Calculated properties

HSE run on Al6CuNi3 (P3m1), Ga_Al (site 1 of 6), 4.17% Ga doping finished: average DOS within approximately ±0.4 eV of the Fermi level = 0.178 states/eV per atom
HSEsol run on MoSi2-type Ti2Pd (I4/mmm), Al substituting for Ti, 1 in 18 finished: average DOS within approximately ±0.4 eV of the Fermi level = 0.523 states/eV per atom
GGA-PBEsol run on hexagonal FeBaO3, Sc_Ba (site 2 of 2), 1/6 substitution finished: average DOS within approximately ±0.4 eV of the Fermi level = 0.334 states/eV per atom, spin polarization around the Fermi energy = -74.10 %, total spin magnetic moment of the cell = 19 μ_B, maximum spin magnetic moment on a single atom = 3.566 μ_B
SCAN run on Cu4AlTa (F-43m) finished: average DOS within approximately ±0.4 eV of the Fermi level = 0.672 states/eV per atom
WC run on AlCo4Y (P-6m2), Pt_Co (6-fold site), 1/24 substitution finished: average DOS within approximately ±0.4 eV of the Fermi level = 1.130 states/eV per atom, spin polarization around the Fermi energy = -55.56 %, total spin magnetic moment of the cell = 25.68 μ_B, maximum spin magnetic moment on a single atom = 1.362 μ_B
BEEF-vdW run on Co2Ti3Si3 (Cmcm) finished: average DOS within approximately ±0.4 eV of the Fermi level = 0.805 states/eV per atom
r²SCAN run on AlCuZr (Imma), Hf_Zr, 12.5% Hf doping finished: average DOS within approximately ±0.4 eV of the Fermi level = 0.903 states/eV per atom
SOGGA run on Fe5Ge (P-3m1), V_Ge^{0}, calculated in a cell of 36 atoms finished: average DOS within approximately ±0.4 eV of the Fermi level = 0.831 states/eV per atom, spin polarization around the Fermi energy = -20.93 %, total spin magnetic moment of the cell = 69.71 μ_B, maximum spin magnetic moment on a single atom = 2.625 μ_B
r2SCAN+SOC run on Ag3In4Sn (P3m1), neutral N interstitial, 32-atom cell (remark: doubtful) finished: average DOS within approximately ±0.4 eV of the Fermi level = 0.354 states/eV per atom
r²SCAN run on MgZrRhNi (F-43m), neutral Zr-on-Mg antisite, 32-atom cell finished: average DOS within approximately ±0.4 eV of the Fermi level = 0.660 states/eV per atom
WC run on ScLuGe2 (Pm) finished: average DOS within approximately ±0.4 eV of the Fermi level = 0.493 states/eV per atom
WC run on TiPtAl (P63/mmc), neutral Al-on-Ti antisite, 36-atom cell finished: average DOS within approximately ±0.4 eV of the Fermi level = 0.724 states/eV per atom
HSE run on In7MgSr2 (P-4m2), C_i^{0}, calculated in a cell of 30 atoms finished: average DOS within approximately ±0.4 eV of the Fermi level = 0.272 states/eV per atom
r2SCAN+SOC run on GaPtRh2Sc4 (R-3m), Zn_Ga, 1/4 substitution finished: average DOS within approximately ±0.4 eV of the Fermi level = 0.497 states/eV per atom
OFR2 run on Cu2Au10Ca (P-1), V_Au^{0} (12-fold site), calculated in a cell of 26 atoms finished: average DOS within approximately ±0.4 eV of the Fermi level = 0.287 states/eV per atom
r²SCAN run on GaFe8 (Immm) finished: average DOS within approximately ±0.4 eV of the Fermi level = 0.633 states/eV per atom, spin polarization around the Fermi energy = -47.42 %, maximum spin magnetic moment on a single atom = 2.781 μ_B
LDA run on Ni2MgSi2 (I4/mmm), Zn_Si, 1/10 substitution finished: average DOS within approximately ±0.4 eV of the Fermi level = 0.467 states/eV per atom
HSE run on TiNbMo5 (Fmm2), Cr substituting for Mo (site 4 of 5), 5% Cr finished: average DOS within approximately ±0.4 eV of the Fermi level = 0.628 states/eV per atom
GGA-PBEsol run on Co3CuAl4 (P4/mmm), Ge substituting for Al (13-fold site), 1 in 16 finished: average DOS within approximately ±0.4 eV of the Fermi level = 0.453 states/eV per atom, spin polarization around the Fermi energy = 0.28 %, maximum spin magnetic moment on a single atom = 0.208 μ_B
LDA run on In3SbTe6 (Pm) finished: average DOS within approximately ±0.4 eV of the Fermi level = 0.342 states/eV per atom, mixing energy relative to In2Te3 and Sb2Te3 in the R-3m structure = -0.336 meV atom⁻¹
r2SCAN+SOC run on Ta5Ti5Si6 (Amm2) finished: average DOS within approximately ±0.4 eV of the Fermi level = 0.652 states/eV per atom
r²SCAN run on TiAlCuS4 (Imma) finished: average DOS within approximately ±0.4 eV of the Fermi level = 0.153 states/eV per atom
GGA-PBEsol run on YPtAu2 (I-4m2), neutral Y-on-Au antisite (site 2 of 2), 36-atom cell finished: average DOS within approximately ±0.4 eV of the Fermi level = 0.353 states/eV per atom
r²SCAN run on SnZr6Mg (P-6m2), Pb_Sn, 1/6 substitution finished: average DOS within approximately ±0.4 eV of the Fermi level = 0.854 states/eV per atom
HSE run on TiZr3HfN5 (I4mm), O_N (next to 1 Hf, 1 Ti and 4 Zr), 20% O doping finished: average DOS within approximately ±0.4 eV of the Fermi level = 0.302 states/eV per atom
HSE run on SrPd4Ag (F-43m), neutral Ag vacancy, 24-atom cell finished: average DOS within approximately ±0.4 eV of the Fermi level = 0.488 states/eV per atom
GGA-PBEsol run on Ga2SbS4 (I4/m) (remark: doubtful: the average over energy may be far from the value at the Fermi level itself, and can even change the other way) finished: average DOS within approximately ±0.4 eV of the Fermi level = 0.357 states/eV per atom
HSEsol run on Ti3Ta2C4 (C2/m), Pb substituting for Ta, 1 in 6 finished: average DOS within approximately ±0.4 eV of the Fermi level = 0.247 states/eV per atom
r²SCAN run on Pt5Rh6Ta (Cmmm), Au_Pt (site 2 of 3), 1/15 substitution finished: average DOS within approximately ±0.4 eV of the Fermi level = 1.085 states/eV per atom
LAK run on trinickel tetrasulfide (Ni3S4) (I4_1/amd) finished: average DOS within approximately ±0.4 eV of the Fermi level = 0.573 states/eV per atom
GGA-PBEsol run on Y2TeSe (P6_3/mmc) finished: average DOS within approximately ±0.4 eV of the Fermi level = 0.350 states/eV per atom
r²SCAN run on Mo3Si4 (I4/mmm), Mo_Si^{0} (10-fold site), calculated in a cell of 35 atoms finished: average DOS within approximately ±0.4 eV of the Fermi level = 0.302 states/eV per atom